amorphous InGaZnO4 (a-InGaZnO4), O atom (bonded to 2 In, 1 Ga and 1 Zn; 3.59 Å from the defect) at an O vacancy (charge 0; the missing O was bonded to 3 In and 1 Zn; nearest metals In at 1.5 Å, In at 2.0 Å, In at 2.4 Å, Zn at 2.5 Å and Zn at 3.1 Å) / r²SCAN (remark: not checked against measurements; a learned potential made the glass; with the core hole its sign may differ) / O 1s BE shift (initial state only) vs. mean O BE of the defect-free film 0.03 eV / initial-state chemical shift of the O 1s XPS binding energy from the same atom's defect-free value -0.20 eV
amorphous 1:3:2 indium-gallium-zinc oxide, O atom (bonded to 1 Ga and 2 Zn; 3.24 Å from the defect) at interstitial H (charge -1; as a hydroxyl; nearest metals Ga at 2.4 Å, In at 2.7 Å, In at 2.8 Å, Ga at 3.1 Å and Zn at 3.4 Å) / r²SCAN (remark: not checked against measurements; a learned potential made the glass; metals trap two of the electrons, and in HSE06 such forms are almost never as stable as charge +1; without the cell's charged background, about 0.2 eV higher per unit of positive charge; with the core hole its sign may differ) / O 1s BE shift (initial state only) vs. mean O BE of the defect-free film -0.63 eV / initial-state chemical shift of the O 1s XPS binding energy from the same atom's defect-free value -0.31 eV